In4NP2As (Amm2), neutral O interstitial, 32-atom cell, from the pure elements
functional: PBEsol+D3(BJ)
remark: doubtful: it includes the strain energy of another functional's geometry
defect formation energy: -1.75 eV

Pt3CoFe4 (I4/mmm), (100) face, film 5.6 angstroms in thickness
functional: HSE
remark: doubtful: the cells may be in different spin or electronic states, so their differences needn't come from the stated change
average DOS within approximately ±0.2 eV of the Fermi level: 0.386 states/eV per atom
spin polarization near E_F: -26.91 %
largest single-site spin moment (m_max): 3.534 μ_B

ordered TaVSi2As1.5P0.5 (I4mm)
functional: GAM
average DOS within approximately ±0.4 eV of the Fermi level: 0.279 states/eV per atom
energy relative to the composition-weighted average of TaVSi2As2 and TaVSi2P2 in their P4mm forms: 31.19 meV/atom

AuAg3Cs6I2 (C2)
functional: HSE
remark: doubtful
m_h* (harmonic average over directions): 1.084 mₑ

Hf3ZrN4 (C2/c)
functional: r²SCAN
average distance from Zr to its 6 nearest neighbors: 2.313 Å

fluorite-type Sn2Pt (Fm-3m), W dopant on a Sn site, 1/16 substitution
functional: DFT-LDA
remark: doubtful: it includes the strain energy of another functional's geometry
energy of substitution: 2.36 eV

Hg5CdS3Se3 (Cm)
functional: PET-OMAD-S (machine-learned potential)
polycrystalline transverse sound velocity: 1.370 km s⁻¹
θ_D from the mean sound velocity: 153.6 K

Bi2SbTe (R-3m)
functional: GGA-PBEsol
lowest zone-center optical phonon frequency (negative if imaginary): 55.10 cm^-1

AuCuCs2Br6 (I4/mmm), (100) face, film 7.5 angstroms in thickness
functional: GGA-PBEsol
IP: 6.12 eV

KI2 (C2/m)
functional: r²SCAN
remark: doubtful
m_h* (harmonic average over directions): 2.882 mₑ

Sn3Ge3Se5Te (P1)
functional: r2SCANh
calculated widest band gap in the vicinity of the Fermi level: 0.581 eV
calculated HOMO-LUMO energy gap ΔE_HL: 0.581 eV

MgSc3Pt2 (Pmc21), neutral Mg-on-Pt antisite (next to 4 Mg and 5 Sc), 24-atom cell, from the pure elements
functional: r2SCAN+D3(BJ)
defect formation energy: 3.52 eV

Ti3Ru2NiGa2Al (Amm2)
functional: MVS
optical reflectivity at a wavelength of 589 nm: 59.19 %
refractive index at a wavelength of 589 nm: 3.925
extinction coefficient at 589 nm: 3.770
refractive index at a wavelength of 193 nm: 1.315
extinction coefficient at 193 nm: 2.130

ScZrIrAg (F-43m), neutral Ag-on-Zr antisite, 32-atom cell
functional: r²SCAN
mean radial displacement of the defect's first coordination shell (positive outward): 0.075 Å
largest host-atom relaxation distance: 0.164 Å

Ru3Nb (P6_3/mmc)
functional: rev-vdW-DF2
remark: doubtful: it includes the strain energy of another functional's geometry
formation energy per atom: -0.12 eV/atom

ordered Pt2Al2.5In0.5 (Cm)
functional: GGA-PBEsol
cell volume per atom: 16.5 Å3/atom